Calculated properties

## Ru(0001) with one hcp-bound O atom per four top-layer Ru atoms (2×2 periodicity), adsorbed product of the step Pt(MeCp)Me3 → Pt(MeCp)Me2* + Me*, adsorbed at an areal density of 0.99/nm²
r²SCAN on r²SCAN+rVV10 geometries results
remark: the product may have lower forms
work function of the adsorbate-covered surface: 3.73 eV

## Mo(110), with half a layer of O in threefold hollows (2×1), reacted Cl2 (split into 2 × Cl (on Mo)), coverage 0.89 per nm²
r²SCAN on r²SCAN+rVV10 geometries results
remark: other products may be lower
work function of the adsorbate-covered surface: 5.21 eV